Computed values

1. hydroxylated monoclinic HfO2(-111), with 2.3 terminal OH, 2.3 bridging OH and 2.3 H2O per nm², surface O atom (bonded to Hf, and to Si of the adsorbate; accepting an H bond from O; 0.3 Å below the adsorbate-free surface's top heavy atom) beside the adsorbed product of the step O-H* + SiH2(NEt2)2 → O-SiH2(NEt2)* + HNEt2, coverage 0.76 per nm²: HSE06 ΔSCF on r²SCAN+rVV10 geometries (remark: its lab check passed, but had no case like this; the product may have lower forms) O 1s core-level binding energy (CLBE, from the surface's pre-adsorption vacuum level, aligned to one measured peak) 535.51 eV, E_B(O 1s) − E_B(substrate O 1s) 0.78 eV
2. silanol-terminated SiO2 (α-cristobalite, (101) face) with 4.9 single ≡Si–OH sites per nm², O atom (in C8H24GeO2SbSi2; bonded to C and Ge; accepting an H bond from O; one of 2 alike) of the adsorbed product of the step O-Ge(OMe)3* + Sb(SiMe3)3 → O-Ge(OMe)2(Sb(SiMe3)2)* + SiMe3(OMe) (earlier: Ge(OMe)4 binds at O-H and loses OMe as MeOH), adsorbed at a surface density of 0.61 × 10¹⁴ per cm²: r²SCAN ΔSCF on r²SCAN+rVV10 geometries (remark: its lab check passed, but had no case like this; the product may have lower forms; less sure, as electrons probably drifted into a level that the hole pulls down) O 1s core-level binding energy (CLBE, from the surface's pre-adsorption vacuum level, aligned to one measured peak) 537.60 eV, E_B(O 1s) − E_B(substrate O 1s) -0.37 eV, final-state contribution to the O 1s core-level shift relative to the substrate peak -0.73 eV
3. Mo(110) surface with a 1/2 ML (2×1) oxygen overlayer in threefold sites, surface O atom (bonded to 3 Mo, and to Zr of the adsorbate; 0.2 Å above the adsorbate-free surface's top heavy atom; one of 2 alike) beside reacted Zr(NEtMe)4 (split into C9H24N3Zr (on Mo and O) and C3H8N (on Mo)), adsorbed at a surface density of 0.55 × 10¹⁴ per cm²: r²SCAN ΔSCF on r²SCAN+rVV10 geometries (remark: its lab check passed, but had no case like this; other products may be lower) O 1s BE (vs. E_F, one-point calibration to experiment) 530.46 eV
4. TiN(001)/a-ZrO2/TiN(001) (+5.2 O/nm²), O atom (bonded to 3 Zr at 2.00 to 2.25 Å; 1.9 Å from the defect's centre; 5.3 Å into the amorphous ZrO2 from the electrode's outer plane) at an O vacancy (4.1 Å into the amorphous ZrO2 from the electrode's outer plane) in a stack: r²SCAN ΔSCF (remark: atoms' shifts narrowly missed their lab check; one small model of the interface; includes a wider rearrangement of the stack; atoms move off their sites; a lower structure may be missing; the oxide's binding energies are probably too high) Fermi-level-referenced O 1s binding energy (calibrated with one measured line) 529.89 eV
5. AlN(10-10) with one NH2 on each surface Al atom and one H on each surface N atom, O atom (in C2H3O2, which has no bond to the surface; bonded to C; accepting 3 H bonds from N; one of 2 alike) of reacted acetic acid (split into C2H3O2 (with no bond to the surface) and H (on N)), adsorbed at a surface density of 1.08 × 10¹⁴ per cm²: HSE06 ΔSCF on r²SCAN+rVV10 geometries (remark: its lab check passed, but had no case like this; other products may be lower) O 1s core-level binding energy (CLBE, from the surface's pre-adsorption vacuum level, aligned to one measured peak) 534.85 eV
6. bare (0001) surface of α-Al2O3, surface O atom (bonded to 3 Al, and to C of the adsorbate; level with the adsorbate-free surface's top heavy atom) beside intact adsorbed C2H2, adsorbed at a surface density of 0.73 × 10¹⁴ per cm²: HSE06 ΔSCF on r²SCAN+rVV10 geometries O 1s core-level binding energy (CLBE, from the surface's pre-adsorption vacuum level, aligned to one measured peak) 537.00 eV, E_B(O 1s) − E_B(substrate O 1s) 1.76 eV
7. (-111)-oriented monoclinic ZrO2 after surface hydroxylation (4.5 × 10¹⁴ OH/cm² in bridging sites), surface O atom (bonded to 3 Zr, and to B of the adsorbate; 0.8 Å below the adsorbate-free surface's top heavy atom) beside intact adsorbed BCl3, adsorbed at a surface density of 0.75 × 10¹⁴ per cm²: HSE06 ΔSCF on r²SCAN+rVV10 geometries (remark: its lab check passed, but had no case like this; a bond of the surface opens) O 1s core-level binding energy (CLBE, from the surface's pre-adsorption vacuum level, aligned to one measured peak) 536.35 eV, E_B(O 1s) − E_B(substrate O 1s) 1.71 eV
8. Si(100)-(2×1):F with F–Si–Si–F dimers, O atom (in CH2O2; bonded to C, and to Si of the surface) of reacted HCOOH (inserted into a surface Si-Si bond), adsorbed at a surface density of 0.85 × 10¹⁴ per cm²: r²SCAN ΔSCF on r²SCAN+rVV10 geometries (remark: other products may be lower) O 1s core-level binding energy (CLBE, from the surface's pre-adsorption vacuum level, aligned to one measured peak) 538.19 eV
9. hydroxylated h-La2O3(0001) with 10.0 OH nm⁻², surface O atom (bonded to H and 2 La, and to Ta of the adsorbate; donating an H bond to O; level with the adsorbate-free surface's top heavy atom) beside the adsorbed product of the step O-H* + Ta(NtBu)(NEt2)3 → O-Ta(NtBu)(NEt2)2* + HNEt2, adsorbed at a surface density of 0.83 × 10¹⁴ per cm²: HSE06 ΔSCF on r²SCAN+rVV10 geometries (remark: its lab check passed, but had no case like this; one of several forms of this termination; the surface is metastable, as it has a lower form; the product may have lower forms; a little less sure, as it converged slowly) O 1s core-level binding energy (CLBE, from the surface's pre-adsorption vacuum level, aligned to one measured peak) 534.53 eV
10. hydroxylated bixbyite In2O3(111), with 3.4 bridging OH per nm², O atom (in CHO2; bonded to C, and to In of the surface; accepting an H bond from O; one of 2 alike) of reacted HCOOH (split into CHO2 (on In) and H (on O)), coverage 0.56 per nm²: PBEsol ΔSCF on r²SCAN+rVV10 geometries (remark: other products may be lower) O 1s core-level binding energy (CLBE, from the surface's pre-adsorption vacuum level, aligned to one measured peak) 536.60 eV, E_B(O 1s) − E_B(substrate O 1s) 2.54 eV
11. Ru(0001), with a quarter layer of O in hcp hollows (2×2), surface O atom (bonded to Ru, and to W of the adsorbate; 0.9 Å above the adsorbate-free surface's top heavy atom) beside the adsorbed product of the step WF6 → WF5* + F*, coverage 0.99 per nm²: PBEsol ΔSCF on r²SCAN+rVV10 geometries (remark: its lab check passed, but had no case like this; the product may have lower forms) O 1s BE (vs. E_F, one-point calibration to experiment) 530.89 eV
12. clean Cu(111), O atom (in C10H14CuO4; bonded to C, and to Cu of the surface; one of 2 alike) of the adsorbed product of the step Cu(acac)2 → Cu(acac)* + acac*, adsorbed at a surface density of 1.14 × 10¹⁴ per cm²: PBEsol ΔSCF on r²SCAN+rVV10 geometries (remark: its lab check passed, but had no case like this; the product may have lower forms) O 1s BE (vs. E_F, one-point calibration to experiment) 530.94 eV
13. hydroxylated (0001) surface of wurtzite ZnO with 5.6 bridging OH groups per nm², surface O atom (bonded to Zn, and to Hf of the adsorbate; accepting an H bond from O; 0.6 Å above the adsorbate-free surface's top heavy atom) beside intact adsorbed HfCl4, adsorbed at a surface density of 0.92 × 10¹⁴ per cm²: HSE06 ΔSCF on r²SCAN+rVV10 geometries (remark: its lab check passed, but had no case like this; the slab has an unscreened polarization field; the slab's own field lowers the top's lines by roughly 0.2 eV against the substrate's; a bond of the surface opens) O 1s core-level binding energy (CLBE, from the surface's pre-adsorption vacuum level, aligned to one measured peak) 533.28 eV, E_B(O 1s) − E_B(substrate O 1s) 0.16 eV
14. pristine MgO (100) facet, surface O atom (bonded to 5 Mg, and to B of the adsorbate; 0.3 Å above the adsorbate-free surface's top heavy atom) beside reacted B2H6 (rearranged), adsorbed at a surface density of 0.71 × 10¹⁴ per cm²: PBEsol ΔSCF on r²SCAN+rVV10 geometries (remark: its lab check passed, but had no case like this; other products may be lower) O 1s core-level binding energy (CLBE, from the surface's pre-adsorption vacuum level, aligned to one measured peak) 535.75 eV, E_B(O 1s) − E_B(substrate O 1s) 1.71 eV
15. clean Pt(111), O atom (in C3NiO3; bonded to C; O-C 1.13 Å) of the adsorbed product of the step Ni(CO)4 → Ni(CO)3* + CO*, adsorbed at a surface density of 0.94 × 10¹⁴ per cm²: r²SCAN ΔSCF on r²SCAN+rVV10 geometries (remark: its lab check passed, but had no case like this; the program warned about the relaxation's electronic state; the product may have lower forms; a charge-transfer final state, so the main line may lie higher) O 1s BE (vs. E_F, one-point calibration to experiment) 532.70 eV
16. hydroxylated (111)-oriented slab of bixbyite Y2O3 with 3.1 bridged OH groups per nm², O atom (in CH3O3S; bonded to S, and to Y of the surface; one of 3 alike) of the adsorbed product of the step OH* + MeSO3H → O3SMe* + H2O, adsorbed at a surface density of 0.52 × 10¹⁴ per cm²: PBEsol ΔSCF on r²SCAN+rVV10 geometries (remark: its lab check passed, but had no case like this; the product may have lower forms) O 1s core-level binding energy (CLBE, from the surface's pre-adsorption vacuum level, aligned to one measured peak) 536.76 eV, E_B(O 1s) − E_B(substrate O 1s) 3.61 eV
17. clean (010) surface of β-Ga2O3, surface O atom (bonded to 2 Ga, and to Al of the adsorbate; level with the adsorbate-free surface's top heavy atom) beside reacted AlMe3 (split into C2H6Al (on Ga and O) and CH3 (on Ga)), adsorbed at a surface density of 0.73 × 10¹⁴ per cm²: HSE06 ΔSCF on r²SCAN+rVV10 geometries (remark: its lab check passed, but had no case like this; the surface is metastable, as it has a lower form; other products may be lower) O 1s core-level binding energy (CLBE, from the surface's pre-adsorption vacuum level, aligned to one measured peak) 536.79 eV, E_B(O 1s) − E_B(substrate O 1s) 0.49 eV
18. orthorhombic Hf0.5Zr0.5O2 between TiN(111) electrodes with 5.6 more O per nm², O atom (bonded to 2 Hf at 2.03 to 2.16 Å and 1 Zr at 2.05 Å; 2.9 Å from the defect's centre; 4.2 Å into the orthorhombic Hf0.5Zr0.5O2 from the electrode's outer plane that the polarization points away from) at Al on Zr's site (3.1 Å into the orthorhombic Hf0.5Zr0.5O2 from the electrode's outer plane that the polarization points away from) in a stack: r²SCAN ΔSCF (remark: atoms' shifts narrowly missed their lab check; one small model of the interface; the oxide has a head-to-head domain wall; the oxide's binding energies are probably too high) Fermi-level-referenced O 1s binding energy (calibrated with one measured line) 531.21 eV
19. bare zinc-blende ZnS(110), O atom (bonded to S and Zn of the surface; O-surface S 1.51 Å, O-surface Zn 1.96 Å; one of 2 alike) of reacted O3 (split into 3 × O (on S and Zn)), adsorbed at a surface density of 0.82 × 10¹⁴ per cm²: HSE06 ΔSCF on r²SCAN+rVV10 geometries (remark: its lab check passed, but had no case like this; other products may be lower) O 1s core-level binding energy (CLBE, from the surface's pre-adsorption vacuum level, aligned to one measured peak) 536.51 eV
20. bare In0.5Ga0.5As(110), O atom (bonded to As and 2 Ga of the surface) of reacted O3 (split into O2 (on As and Ga) and O (on As and Ga)), coverage 0.69 per nm²: HSE06 ΔSCF on r²SCAN+rVV10 geometries (remark: its lab check passed, but had no case like this; the alloy is an ordered stand-in; other products may be lower) O 1s core-level binding energy (CLBE, from the surface's pre-adsorption vacuum level, aligned to one measured peak) 535.49 eV
21. Ge(100)-(2×1), with one H on each dimer atom, O atom (in HO3Ru; bonded to Ru, and to Ge of the surface) of reacted RuO4 (split into GeHO3Ru (with GeH from the slab, on Ge) and O (on Ge)), coverage 0.78 per nm²: r²SCAN ΔSCF on r²SCAN+rVV10 geometries (remark: its lab check passed, but had no case like this; other products may be lower; less sure, as electrons probably drifted into a level that the hole pulls down) O 1s core-level binding energy (CLBE, from the surface's pre-adsorption vacuum level, aligned to one measured peak) 533.93 eV
22. β-Si3N4(0001) slab terminated by 6.0 NH2 and 6.0 NH per square nanometer of surface, O atom (in C5H4F3O2, which has no bond to the surface; bonded to C; accepting 2 H bonds from N; one of 2 alike) of reacted trifluoroacetylacetone (enol) (split into C5H4F3O2 (with no bond to the surface) and H (on N)), adsorbed at a surface density of 0.67 × 10¹⁴ per cm²: r²SCAN ΔSCF on r²SCAN+rVV10 geometries (remark: its lab check passed, but had no case like this; other products may be lower) O 1s core-level binding energy (CLBE, from the surface's pre-adsorption vacuum level, aligned to one measured peak) 534.99 eV
23. hydroxylated anatase TiO2(001) surface (4.7 terminal OH/nm²), surface O atom (bonded to 2 Ti, and to Si of the adsorbate; 1.1 Å below the adsorbate-free surface's top heavy atom) beside intact adsorbed SiF4, adsorbed at a surface density of 0.78 × 10¹⁴ per cm²: r²SCAN ΔSCF on r²SCAN+rVV10 geometries (remark: its lab check passed, but had no case like this; the real surface's full reconstruction is left out) O 1s core-level binding energy (CLBE, from the surface's pre-adsorption vacuum level, aligned to one measured peak) 536.87 eV, E_B(O 1s) − E_B(substrate O 1s) 1.22 eV, initial-state part of BE(O 1s) − BE(substrate O 1s) 0.15 eV, final-state contribution to the O 1s core-level shift relative to the substrate peak 1.07 eV
24. hydroxylated rutile SnO2(110), with 4.7 terminal OH and 4.7 bridging OH per nm², O atom (in C2H8NOSn; bonded to H and Sn) of the adsorbed product of the step (O)2Sn(NMe2)2* + H2O → (O)2Sn(NMe2)(OH)* + HNMe2 (earlier: Sn(NMe2)4 binds at O-H and loses NMe2 as HNMe2, then the grafted group loses NMe2 as HNMe2 to another O-H), coverage 0.78 per nm²: r²SCAN ΔSCF on r²SCAN+rVV10 geometries (remark: its lab check passed, but had no case like this; one NMe2 had taken a further hydrogen beforehand, which the equation doesn't show; the product may have lower forms) O 1s core-level binding energy (CLBE, from the surface's pre-adsorption vacuum level, aligned to one measured peak) 537.03 eV, E_B(O 1s) − E_B(substrate O 1s) 1.02 eV, initial-state part of BE(O 1s) − BE(substrate O 1s) -0.30 eV, final-state contribution to the O 1s core-level shift relative to the substrate peak 1.32 eV